DFT-PBEsol predicts that orthorhombic K2MgTe2 (Ibam) has a volume of 36.8 Å³/atom.